DFT results

- Sr2In intermetallic (I4/mmm): optB88-vdW D(E) averaged from about 0.2 eV below to about 0.2 eV above EF 0.784 states/eV per atom, ⟨vF⟩ 4.751 10⁵ m/s
- molybdenum gallium carbide (Mo2GaC) (P63/mmc), on the lattice of Hf2GaC: PBEsol D(E) averaged from about 0.2 eV below to about 0.2 eV above EF 0.797 states/eV per atom
- Ti2NbRh3 intermetallic (P4/mmm): vdW-DF3-opt1 D(E) averaged from about 0.2 eV below to about 0.2 eV above EF 1.001 states/eV per atom
- WNi2 intermetallic (Cmcm): PBEsol D(E) averaged from about 0.2 eV below to about 0.2 eV above EF 0.447 states/eV per atom, Hill-averaged shear modulus GH 106.7 GPa, E_Hill 284.3 GPa, unscreened plasma energy averaged over polarisation directions 3.348 eV, ρ × λ (directional average) 15.96 10⁻¹⁶ Ω m², ν (Hill average) 0.332
- VWS4 (Amm2): LDA D(E) averaged from about 0.2 eV below to about 0.2 eV above EF 0.528 states/eV per atom, maximum spin magnetic moment on a single atom 0.000 μB
- Sc3Ir2Sn3 intermetallic (P-62m): r2SCAN D(E) averaged from about 0.2 eV below to about 0.2 eV above EF 0.343 states/eV per atom
- Mg2Al intermetallic (P63/mmc): PBEsol+D3 D(E) averaged from about 0.2 eV below to about 0.2 eV above EF 0.418 states/eV per atom
- magnesium germanide (MgGe5) (P-62m): PBEsol D(E) averaged from about 0.2 eV below to about 0.2 eV above EF 0.435 states/eV per atom
- WZrS2Te2 (P3m1): rev-vdW-DF2 D(E) averaged from about 0.2 eV below to about 0.2 eV above EF 0.494 states/eV per atom
- Fe2CoIr6 (P-31m), +4.5% biaxial strain in the (0001) plane: HSE06 (remark: doubtful: the cell isn't fully relaxed) D(E) averaged from about 0.2 eV below to about 0.2 eV above EF 0.481 states/eV per atom, spin polarization around the Fermi energy 21.17 %, maximum spin magnetic moment on a single atom 3.617 μB, elastic strain energy 98.30 meV/atom, ⟨σ∥⟩ (tension positive) 21.61 GPa
- Hf2ZrNi intermetallic (P4/mmm): HSE06 D(E) averaged from about 0.2 eV below to about 0.2 eV above EF 0.719 states/eV per atom, ⟨vF⟩ 3.673 10⁵ m/s
- ruthenium copper silicide (Ru3CuSi2) (P4/mmm): SCAN D(E) averaged from about 0.2 eV below to about 0.2 eV above EF 0.730 states/eV per atom
- NiAuIn2 (P4/mmm), at 10 GPa: r2SCAN+SOC D(E) averaged from about 0.2 eV below to about 0.2 eV above EF 0.250 states/eV per atom, ⟨vF⟩ 11.03 10⁵ m/s
- sodium zirconium bismuth telluride (NaZr2BiTe2) (R-3m), at 4.5 GPa: rMS-RPBEl D(E) averaged from about 0.2 eV below to about 0.2 eV above EF 0.379 states/eV per atom
- Cu2ZnSnSe3Te (Cm), +2.4% biaxial strain in the (001) plane: LDA D(E) averaged from about 0.2 eV below to about 0.2 eV above EF 0.106 states/eV per atom
- TiIrCo4 (F-43m): rev-vdW-DF2 D(E) averaged from about 0.2 eV below to about 0.2 eV above EF 1.290 states/eV per atom, spin polarization around the Fermi energy -61.40 %, maximum spin magnetic moment on a single atom 1.474 μB
- In3AsSb2 (P3m1): HSE06 D(E) averaged from about 0.2 eV below to about 0.2 eV above EF 0.020 states/eV per atom
- Sc2Co3Ga intermetallic (R-3m), +1% uniaxial strain along [1-100]: r2SCAN+rVV10 D(E) averaged from about 0.2 eV below to about 0.2 eV above EF 1.111 states/eV per atom, elastic strain energy 0.803 meV/atom, uniaxial normal stress (compression negative) 1.888 GPa
- SrAu2Zn intermetallic (R-3m): HSE06 D(E) averaged from about 0.2 eV below to about 0.2 eV above EF 0.337 states/eV per atom, ⟨vF⟩ 9.704 10⁵ m/s
- ScRh3B2 (P6/mmm), on the lattice of YRh3B2: MS2 D(E) averaged from about 0.2 eV below to about 0.2 eV above EF 0.428 states/eV per atom
- WC-type TaC: MGGAC D(E) averaged from about 0.2 eV below to about 0.2 eV above EF 0.793 states/eV per atom, ⟨vF⟩ 3.721 10⁵ m/s
- barium strontium copper oxide (BaSrCu3O5) (Amm2), -3% biaxial strain in the (001) plane: AM05 D(E) averaged from about 0.2 eV below to about 0.2 eV above EF 0.326 states/eV per atom, elastic strain energy 14.23 meV/atom, ⟨σ∥⟩ (tension positive) -5.620 GPa
- InSc4GeC2 (P-6m2): HSE06 D(E) averaged from about 0.2 eV below to about 0.2 eV above EF 0.193 states/eV per atom
- SnGeSi (P-3m1), +1.5% biaxial strain in the (0001) plane: HSEsol D(E) averaged from about 0.2 eV below to about 0.2 eV above EF 0.018 states/eV per atom